DFT results

At the r2SCAN+rVV10 level, Mo2CrMn3 [R-3m] (+0.5% (0001) biaxial strain) shows a mean atomic volume of 12.3 Å³/atom.